compound	symmetry	case	theory	remark	result	lab value
FeCo5Ga4	P4/mmm	-	HSE06	-	magnetic moment 0.80 μB/atom	-
Sr2CuFeO3S	P4/nmm	yttrium on the strontium site (YSr) (9-fold site), 25% Y substitution	HSE06	-	net spin moment of the cell 9 μB; largest spin moment on one atom 3.873 μB	-
CdP2	Pna21	Ga substituting for P (site 2 of 2), 1 in 16	r2SCAN	-	lattice constant a 9.999 Å; lattice constant b 5.439 Å; lattice constant c 5.216 Å; mean distance from the doped site to its 2 nearest neighbours 2.298 Å; change in volume per atom 0.883 %	-
TaRu2In (110) surface	Fm-3m	6.7 Å thick film	WC	-	computed band gap 0.00 eV	-
Hf2N	Pnnm	(010) surface, 13.6 Å film	HSE06	-	density of states within about 0.2 eV of the Fermi level 0.440 states/eV per atom	-
TiWRu3Co3	P-4m2	zirconium on the titanium site (ZrTi), 1 in every 4 substituted	r2SCAN+rVV10+SOC	-	density of states within about 0.4 eV of the Fermi level 1.024 states/eV per atom	-
Ir2ZnGa	Fm-3m	-	PBEsol	doubtful	density of states within about 0.4 eV of the Fermi level 0.319 states/eV per atom	-
In2SeS	-	sheet	HISS	-	electron affinity 4.14 eV	-
Ba2DyNbO6	Fm-3m	-	LDA+U	-	density of states within about 0.4 eV of the Fermi level 0.468 states/eV per atom; spin polarisation near the Fermi level -87.65 %; largest spin moment on one atom 4.968 μB	-
Ag6Cu	I4/mmm	neutral Cu vacancy, 35-atom cell	r2SCAN	-	density of states within about 0.4 eV of the Fermi level 0.268 states/eV per atom	-
MgZnSeTe	R3m	neutral selenium antisite on the tellurium site (SeTe), simulation box of 28 atoms	GW (G₀W₀@PBEsol)	-	computed widest gap near the Fermi level 1.357 eV; computed gap between filled and empty levels 1.357 eV	-
TiVGe (100) surface	Pnma	9.9 Å thick film	PBEsol	doubtful: the cells may be in different spin or electronic states, so their differences needn't come from the stated change	density of states within about 0.2 eV of the Fermi level 0.849 states/eV per atom	-
ZrPd4Zn5 (110) surface	P4/mmm	6.5 Å thick film	HSE12s	doubtful: it includes the strain energy of another functional's geometry	surface energy 1.28 J/m2	-
SrCoAsO6 (11-20) surface	P312	7.3 Å thick film	PBEsol+U	-	largest spin moment on one atom 1.314 μB	-
HgZn2S3 (11-20) surface	R3m	7.8 Å thick film	SevenNet-0 (machine-learned potential)	-	surface energy 0.25 J/m2	-
Mg3Pd3Ga2 (110) surface	Cmcm	7.7 Å thick film	PBEsol	-	density of states within about 0.2 eV of the Fermi level 0.419 states/eV per atom	-
TaPt3Se6Te2	P3m1	-	mBEEF	-	density of states within about 0.4 eV of the Fermi level 0.334 states/eV per atom	-
Cs3MnI5	I4/mcm	neutral native iodine interstitial (I_i), simulation box of 36 atoms	optPBE-vdW	-	net spin moment of the cell 19 μB; largest spin moment on one atom 4.257 μB	-
Mn3FeSi4	R3	ruthenium on the iron site (RuFe), 1 in every 4 substituted	PBEsol	-	lattice constant a 6.330 Å; lattice constant c 7.730 Å; mean distance from the doped site to its 13 nearest neighbours 2.597 Å; change in volume per atom 1.376 %	-
SrH4N2 (110) surface	I41/amd	9.6 Å thick film	optB88-vdW	-	ionization potential 4.48 eV	-
dittmarite-type KH2NiPO5 (100) surface	-	8.3 Å thick film	r2SCAN	-	ionization potential 5.69 eV	-
KIO3	R3	chlorine on the oxygen site (ClO) (site 2 of 4), 1 in every 24 substituted	HSE06	doubtful: the k-mesh, or the interpolation on it, may be too coarse	computed widest gap near the Fermi level 2.120 eV	undoped KIO3 (P1): optical gap 4.02 eV (single crystal, 298 K, optical absorption edge)
Hf3Zr2CN4	R3m	neutral nitrogen vacancy (VN) (site 2 of 4), simulation box of 30 atoms	r2SCAN	-	mean outward shift of the defect site's first shell of neighbours 0.061 Å; largest shift of a host atom 0.082 Å	-
Bi2AsTe (10-10) surface	R-3m	5.2 Å thick film	PBEsol	-	surface energy 0.32 J/m2	-
tetragonal SrHfO3	I4/mcm	sodium on the hafnium site (NaHf), 25% Na substitution	r2SCAN	-	lattice constant a 5.736 Å; lattice constant c 8.464 Å; mean distance from the doped site to its 6 nearest neighbours 2.296 Å; change in volume per atom 2.506 %	-
gamma-WO3	-	-	HSE06	-	computed widest gap near the Fermi level 3.002 eV; computed gap between filled and empty levels 3.002 eV	band gap 2.6 eV (bulk)
LiSbS	P21/m	selenium on the sulfur site (SeS), 1 in every 8 substituted	r2SCAN	-	lattice constant a 4.506 Å; lattice constant b 4.405 Å; lattice constant c 7.198 Å; mean distance from the doped site to its 5 nearest neighbours 2.555 Å; change in volume per atom 1.359 %	-
NiAs-type ScTe	P63/mmc	W substituting for Sc, 5.56% W	HSE06	-	density of states within about 0.4 eV of the Fermi level 0.545 states/eV per atom	-
YSeO3F (001) surface	P21/c	10.6 Å thick film	LDA	-	computed band gap 3.90 eV	-
ScO2	C2/m	As substituting for O (next to 4 Sc), 1 in 16	LDA	-	net spin moment of the cell 1 μB; largest spin moment on one atom 0.692 μB	-
Co2ZrSi2	I4/mmm	In substituting for Si, 1 in 10	LDA	-	density of states within about 0.4 eV of the Fermi level 0.649 states/eV per atom	-
Au4Ag3Sn2 (100) surface	C2/m	13.1 Å thick film	r2SCAN	-	density of states within about 0.2 eV of the Fermi level 0.269 states/eV per atom	-